Calculated properties

With RPBE//rev-vdW-DF2, we obtain for N(CH₃)₂ transfer from adsorbed Al(N(CH₃)₂)3 to the Al/Ni-terminated NiAl(110) surface to leave adsorbed Al(N(CH₃)₂)2 (remark: this method puts whole depositions too far uphill) a reaction energy (each species adsorbed separately) of 0.41 eV.
With r²SCAN+rVV10//rev-vdW-DF2, we obtain for CH₃C(CH₂)₂NH₂* → CH₃C(CH)(CH₂)NH₂* + H* on the Mo/N-terminated β-Mo₂N(001) surface (remark: not checked against measurements) a reaction energy (each species adsorbed separately) of 0.06 eV.
With r²SCAN+rVV10, we obtain for the reaction Hf(NMe2)4 → C8H23HfN4* + H* (by C-H scission; Hf(NMe2)4 = tetrakis(dimethylamido)hafnium) at a full inhibitor layer of butanethiol (bound by BuSH → C4H9S* + H*; 5.1 per nm²) on bare C54 TiSi₂(001) surface (lateral cell area: 1.57 nm²) (remark: not checked against measurements; a product has no bond to the surface, and might desorb; the slab has a lower form) a reaction energy (from the separated reactants to the adsorbed products) of 1.32 eV.
Calculations on SiH₃N(CH₃)₂(ads) → SiH₂N(CH₃)₂(ads) + H(ads) on the Mo(321) surface with rev-vdW-DF2 (remark: not checked against measurements) yield a reaction energy (each species adsorbed separately) of -0.75 eV.
Calculations on the reaction Si-N + H2O → Si-OH + H-N of one molecule with one Si-N bond in silicon-rich hydrogenated amorphous silicon nitride (SiN:H) with 13% H (modelled as Si52N56H16) (at one 1.73 Å bond picked as typical, with the attacked Si bonded to 1 H, 2 N and 1 Si, and the leaving N to 3 Si at angles of 108° and 127° to the bond) with PBE0-D3(BJ) on r²SCAN+rVV10 geometries (remark: the same calculation in r2SCAN+rVV10 missed its lab check on reaction energies; the glass is a bond-switching model; the attacked bond doesn't fully break) yield a reaction energy (from the free gas and the empty glass, negative if favourable) of 0.46 eV.
Calculations on CF₂O(ads) → CFO(ads) + F(ads) on the Ir(211) surface with rev-vdW-DF2 (remark: not checked against measurements) yield a reaction energy (each species adsorbed separately) of -1.09 eV.
Calculations on the reaction SiH4 → SiH3* + H* (opening one of the surface's Si-Si bonds) on Si(110):H with one Si–H bond per top-layer atom (lateral cell area: 1.25 nm²) with HSE06-D3(BJ)//r²SCAN+rVV10 (remark: not checked against measurements) yield a reaction energy (from the separated reactants to the adsorbed products) of 0.70 eV.
Calculations on the reaction H2* → 2 H* on Ru(0001) precovered with 2.9 tmm per nm² (1.02 nm² cell, tmm: trimethylenemethane) with rev-vdW-DF2 (remark: not checked against measurements; an adsorbed state may be short-lived) yield a reaction energy (each species adsorbed separately) of -0.58 eV.
Calculations on CH₃CH* → CH₃* + CH* on Al/Rh-terminated RhAl(110) with RPBE//rev-vdW-DF2 (remark: not checked against measurements) yield a reaction energy (each species adsorbed separately) of 0.64 eV.
Calculations on the reaction HfCl4 → HfCl3* + Cl* at a full inhibitor layer of ethanol (bound by EtOH + OH* → C2H5O* + H2O; 5.9 per nm²), less one molecule per cell, on a-HfO₂ with a surface OH coverage of 6.7 per nm² (lateral cell area: 1.19 nm²) with rev-vdW-DF2//r²SCAN+rVV10 (remark: not checked against measurements; one patch of a glass that a learned potential made) yield a reaction energy (from the separated reactants to the adsorbed products) of -0.48 eV.
Calculations on the reaction [C6H5S]* + HfCp(NMe2)3 → NMe2* + [C6H5S]Hf(C5H5)(NMe2)2 (HfCp(NMe2)3 = (cyclopentadienyl)tris(dimethylamido)hafnium) at a full inhibitor layer of benzenethiol (bound by PhSH → C6H5S* + ½ H2; 5.4 per nm²), less one molecule per cell, on bare Cu(111) (1.48 nm² cell) with optB88-vdW//r²SCAN+rVV10 (remark: not checked against measurements; a surface atom is drawn up, over an unknown barrier; the separated products may be too high) yield a reaction energy (from the separated reactants to the separated products) of 2.52 eV.
With r²SCAN+rVV10//rev-vdW-DF2, we obtain for the reaction Co(Me-amd)* → Co(CH3NC(CH3)NCH2)* + H* on Co/Si-terminated CoSi2(110) (Me-amd: N,N'-dimethylacetamidinate) (remark: this method puts whole depositions too far uphill) a reaction energy (each species adsorbed separately) of -0.08 eV.
With rev-vdW-DF2//r²SCAN+rVV10, we obtain for the reaction O-H* + Si(nPr)(OMe)3 → O-Si(nPr)(OMe)2* + MeOH (Si(nPr)(OMe)3 = trimethoxy(propyl)silane) on a-TiO₂ with a surface OH coverage of 4.1 per nm² (lateral cell area: 1.46 nm²) (remark: not checked against measurements; one patch of a glass that a learned potential made) a reaction energy (from the separated reactants to the adsorbed products) of -0.57 eV, a reaction energy (from the separated reactants to the separated products) of -0.19 eV, a reaction energy (from the separated reactants to the separated products, with the surface annealed) of -0.39 eV and a desorption energy of the gaseous product of 0.38 eV.
Calculations on the reaction Mg-O + H2O → Mg-OH + H-O of one molecule with one Mg-O bond in a-MgAl₂O₄ (at a representative 2.08 Å Mg–O bond, with the attacked Mg coordinated by 5 O, and the leaving O by 1 Al and 3 Mg at 89°, 109° and 128° to that bond) with PBE0-D3(BJ) on r²SCAN+rVV10 geometries (remark: the same calculation in r2SCAN+rVV10 missed its lab check on reaction energies; a learned potential made the glass; other bonds change too; the search is unsure in glasses with a metal) yield a reaction energy (from the free gas and the empty glass, negative if favourable) of 0.70 eV.
With HSE06-D3(BJ)//r²SCAN+rVV10, we obtain for the reaction O-H* + O-Hf(NEtMe)3* → (O)2Hf(NEtMe)2* + HNEtMe (later ligand exchange; following O-H* + Hf(NEtMe)4 → O-Hf(NEtMe)3* + HNEtMe; the grafted Hf is bonded to one O and two OH of the surface) on hydroxylated α-Al2O3(0001), with 15.3 bridging OH per nm² (1.37 nm² cell) (remark: not checked against measurements) a reaction energy (to the separated products) of 0.71 eV, a reaction energy (to the separated products, at the best site found) of 0.12 eV, a reaction energy (to the adsorbed products, before desorption) of -0.24 eV and a desorption energy of the gaseous product of 0.95 eV.
Calculations on the reaction Al(CH3CH(CH2)CH3)2(hfac)* → Al(CH3CH(CH2)CH3)2* + hfac* on Al-terminated θ-CuAl2(001) (hfac: hexafluoroacetylacetonate) with RPBE//rev-vdW-DF2 (remark: this method puts whole depositions too far uphill; the surface itself rearranges) yield a reaction energy (each species adsorbed separately) of 0.04 eV.
With rev-vdW-DF2, we obtain for the reaction SiCl2F2* → SiClF2* + Cl* on Si-terminated Mo3Si(110) (remark: not checked against measurements) a reaction energy (each species adsorbed separately) of -1.06 eV.
With rev-vdW-DF2//r²SCAN+rVV10, we obtain for the reaction aniline → NHPh* + H* (by N-H scission, opening one of the surface's Si-O bonds) on amorphous SiO2 with 4.1 F per nm² (1.45 nm² cell) (remark: not checked against measurements; one patch of a glass that a learned potential made; the slab has a lower form) a reaction energy (from the separated reactants to the adsorbed products) of -0.21 eV.
Calculations on the reaction ScCl3* + Al* → ScCl2* + AlCl* on Al/Sc-terminated Al3Sc(111) with rev-vdW-DF2 (remark: this method puts whole depositions too far uphill) yield a reaction energy (each species adsorbed separately) of 0.73 eV.
Calculations on the reaction H* + H* → H2(g) (recombinative desorption) at two bonded surface atoms (Si-H and Ge-H) on H-covered Si(110) (1.25 nm² cell) with r²SCAN+rVV10 (remark: not checked against measurements; other bonds change too; the surface rearranged as it relaxed) yield a reaction energy (to the separated products) of 1.85 eV, a reaction energy (to the adsorbed products, before desorption) of 1.80 eV and a desorption energy of the gaseous product of 0.05 eV.
With rev-vdW-DF2 on r²SCAN+rVV10 geometries, we obtain for the reaction Si-H + H2O → Si-OH + H2 of one molecule with one Si-H bond in amorphous SiC:H dielectric whose H atomic fraction is 42% (represented by Si₄₀C₄₄H₆₀) (scissile bond 1.49 Å, one site picked for low product energy, Si reaction center bound to 1 H and 3 C, departing H bound to 1 Si) (remark: the same calculation in r2SCAN+rVV10 missed its lab check on reaction energies; the glass is a bond-switching model) a reaction energy (from the free gas and the empty glass, with the by-product removed to the gas, negative if favourable) of -0.97 eV.
With rev-vdW-DF2, we obtain for the surface reaction MoF₆(ad) → MoF₅(ad) + F(ad) on the Si termination of tetragonal MoSi₂(112) in the presence of preadsorbed Si (16.9 atoms per nm²) (simulation cell of 1.24 nm² in the surface plane) (remark: this method puts whole depositions too far uphill; the layer rearranges into a lower form than its reference; the surface itself rearranges; an adsorbed state may be short-lived; a ligand has nearly left the adsorbed molecule; the layer has a lower arrangement that the search missed) a reaction energy (each species adsorbed separately) of -0.62 eV.
With rev-vdW-DF2, we obtain for the dissociation of adsorbed AlI₃ into adsorbed AlI₂ and I on the Al/Ir-terminated IrAl(110) surface (remark: this method puts whole depositions too far uphill) a reaction energy (each species adsorbed separately) of -0.03 eV.
With optB88-vdW//rev-vdW-DF2, we obtain for the reaction cyclo[CH(SiH)CHCHCHCH]* → (Cp)* + SiH* on Si-terminated ZrSi2(021) (axes c < a < b) (remark: not checked against measurements) a reaction energy (each species adsorbed separately) of -0.46 eV.
Calculations on the reaction Ti(N(CH3)2)2Cl2* → Ti(N(CH3)2)Cl2* + N(CH3)2* on Al-terminated Al3Ti(110) with optB88-vdW//rev-vdW-DF2 (remark: this method puts whole depositions too far uphill) yield a reaction energy (each species adsorbed separately) of -0.13 eV.
Calculations on the reaction Al(CH3)2BrCl* → Al(CH3)2Cl* + Br* on Al-terminated Al3Ta(110) with r²SCAN+rVV10//rev-vdW-DF2 (remark: this method puts whole depositions too far uphill) yield a reaction energy (each species adsorbed separately) of -0.41 eV.
With optB88-vdW//rev-vdW-DF2, we obtain for the decomposition CH₂CH* → C₂H₂* + H* over Al-terminated γ-TiAl(110) (remark: not checked against measurements) a reaction energy (each species adsorbed separately) of -0.61 eV.
With r²SCAN+rVV10//rev-vdW-DF2, we obtain for CHCCCH₂CHC(ads) → CHCCCHCHC(ads) + H(ads) on the Rh(211) surface (remark: not checked against measurements; the slab's lower magnetic state isn't used) a reaction energy (each species adsorbed separately) of -0.18 eV.
With optB88-vdW//r²SCAN+rVV10, we obtain for the reaction MoCl5 → MoCl4* + Cl* at a full inhibitor layer of ethanol (bound by EtOH → C2H5O* + ½ H2; 4.2 per nm²) on Pt(111) (clean surface) (lateral cell area: 1.67 nm²) (remark: not checked against measurements; the reference layer relaxed to a lower form) a reaction energy (from the separated reactants to the adsorbed products) of -0.92 eV.
With optB88-vdW//rev-vdW-DF2, we obtain for the reaction CHCN* → CH* + CN* on Al-terminated RuAl(100) (remark: not checked against measurements) a reaction energy (each species adsorbed separately) of 1.05 eV.
Calculations on the reaction OH* + CF3COOH → O2CCF3* + H2O (surface group's replacement) on hydroxylated cubic bixbyite In₂O₃(111) with 3.4 bridging OH groups per nm² (1.78 nm² slab cell) with HSE06-D3(BJ)//r²SCAN+rVV10 (remark: not checked against measurements) yield a reaction energy (from the separated reactants to the separated products, at the best site found) of -1.21 eV.
With r²SCAN+rVV10//rev-vdW-DF2, we obtain for the decomposition of adsorbed Al(iPr-amd)(C₂H₅)₂ to adsorbed Al(C₂H₅)₂ and adsorbed N,N'-diisopropylacetamidinate on the CoAl(110) surface terminated by both aluminum and cobalt (iPr-amd: N,N'-diisopropylacetamidinate) (remark: this method puts whole depositions too far uphill; the slab's lower magnetic state isn't used) a reaction energy (each species adsorbed separately) of -0.67 eV.